## AlN(10-10) with one OH adsorbed at each top-layer Al site and one H at each top-layer N site, Ga atom (bonded to 3 C, and to O of the surface) of intact adsorbed GaMe3, adsorbed at an areal density of 1.08/nm²
HSE06 ΔSCF on r²SCAN+rVV10 geometries results
remark: not checked against measurements; the surface is metastable, as it has a lower form
XPS shift ΔE_B of Ga 2p3/2 relative to Ga with 3 C neighbours in trimethylgallium vapour: -2.14 eV

## bare β-Ga2O3(010), surface Ga atom (bonded to H and 3 O; 0.1 Å above the adsorbate-free surface's top heavy atom) beside reacted GeH4 (split into GeH3 (on O) and H (on Ga)), coverage 0.73 per nm²
HSE06 ΔSCF on r²SCAN+rVV10 geometries results
remark: its lab check passed, but had no case like this; the surface is metastable, as it has a lower form; other products may be lower
ΔE_B(Ga 2p3/2) relative to the substrate line: -0.13 eV

## bare GaN(10-10), surface Ga atom (bonded to 3 N, and to Cl of the adsorbate; 0.1 Å below the adsorbate-free surface's top heavy atom; one of 2 alike) beside intact adsorbed HfCl4, coverage 1.01 per nm²
HSE06 ΔSCF on r²SCAN+rVV10 geometries results
remark: its lab check passed, but had no case like this
ΔE_B(Ga 2p3/2) relative to the substrate line: 1.06 eV

## OH-terminated amorphous InGaZnO₄ (6.9 OH nm⁻²), surface Ga atom (bonded to 4 O, and to N of the adsorbate; 1.0 Å below the adsorbate-free surface's top heavy atom) beside the adsorbed product of the step O-Hf(NMe2)3* + H2O → O-Hf(NMe2)2(OH)* + HNMe2 (earlier: Hf(NMe2)4 binds at O-H and loses NMe2 as HNMe2), adsorbed at an areal density of 0.86/nm²
r²SCAN ΔSCF on r²SCAN+rVV10 geometries results
remark: its lab check passed, but had no case like this; one small patch, and a learned potential made the glass; the surface is metastable, as it has a lower form; the product may have lower forms
ΔE_B(Ga 2p3/2) relative to the substrate line: 0.10 eV
initial-state term of ΔE_B(Ga 2p3/2) relative to the substrate line: -0.12 eV
Ga 2p3/2 final-state shift vs. the substrate line: 0.22 eV

## bare GaAs(110), surface Ga atom (bonded to 3 As, and to S of the adsorbate; 0.4 Å below the adsorbate-free surface's top heavy atom) beside intact adsorbed H2S, coverage 0.74 per nm²
r²SCAN ΔSCF on r²SCAN+rVV10 geometries results
remark: its lab check passed, but had no case like this
ΔE_B(Ga 2p3/2) relative to the substrate line: 0.11 eV
initial-state term of ΔE_B(Ga 2p3/2) relative to the substrate line: -0.12 eV
Ga 2p3/2 final-state shift vs. the substrate line: 0.23 eV

## clean CoSi₂(111) surface with Si–Co–Si trilayer termination, Ga atom (in a molecule with no bond to the surface; bonded to 3 C) of intact adsorbed GaEt3, adsorbed at an areal density of 0.91/nm²
r²SCAN ΔSCF on r²SCAN+rVV10 geometries results
remark: not checked against measurements; at best metastable, as a reacted form is lower; a charge-transfer final state, so the main line may lie higher
ΔBE(Ga 2p3/2) + Φ(adsorbate-free surface), relative to Ga coordinated to 3 C in gaseous GaEt3: -2.43 eV
final-state (screening) part of the Ga 2p3/2 shift (relative to Ga bonded to 3 C in gaseous GaEt3, after adding the adsorbate-free surface's work function): -2.53 eV